Task: estimate the r2SCAN+rVV10 result for Mg5TeSe4 (I4/m).
Answer: crystal density 4.37 g/cm³, formation energy with respect to competing phases 30 meV atom⁻¹ and atomization energy per atom 3.59 eV/atom

Q: What does r2SCAN+U give for La15Cu16AlO48 (Cm)?
A: The elastic shear modulus is 75 GPa and the Young modulus is 194 GPa.

Task: estimate the HSE06, as a correction to r2SCAN+rVV10 result for a (001) slab of scandium vanadate (ScVO4) (C2/m) (atoms: as cut).
Answer: IP (HSE06) 7.48 eV and EA (HSE06) 3.82 eV

Task: estimate the hybrid DFT (HSE06) result for LiCuP2N4 (I-4).
Answer: calculated energy band gap 3.25 eV

Task: estimate the hybrid DFT (HSE06) result for MgZn2Cl6 (Pmmn).
Answer: calculated smallest valence-to-conduction band separation at the same k-point 5.63 eV

Task: estimate the DFT (r2SCAN) result for the (10-12) surface of TbCoP (P63/mmc) (no spin).
Answer: WF 3.71 eV

Task: estimate the r2SCAN+rVV10 result for CuHgAlSe3 (C222_1).
Answer: ΔE_f -0.56 eV/atom

Task: estimate the r2SCAN+rVV10 result for Cs2Mg15H32 (C2/m).
Answer: average volume per atom 11.6 Å³ per atom

Task: estimate the DFT (r2SCAN) result for Ag8HfNb7O24 (R3) (remark: the magnetic order is undecided).
Answer: largest atom-resolved magnetic moment 0.10 μB, magnetisation μ_0M 0.02 T, magnitude of the spin polarization at the Fermi level 67 % and energy by which FM order is favored over the best competing order 3 meV per magnetic atom

Q: What does hybrid DFT (HSE06) give for In3AlAs4 (R3m)?
A: The ΔE_f is -0.39 eV/atom.

Task: estimate the hybrid DFT (HSE06) result for Bi12RhTa2ReO28 (P1).
Answer: calculated band gap with SOC 1.94 eV, crystal density 9.09 g/cm³ and formation energy with respect to competing phases 38 meV atom⁻¹

Q: What does DFT (r2SCAN) give for interstitial H in Sr2ScTaO6 (P21/c)?
A: The ΔV on adding one H atom is 3.7 Å3 and the net cell magnetic moment change ΔM for one added H atom is 0.00 μB.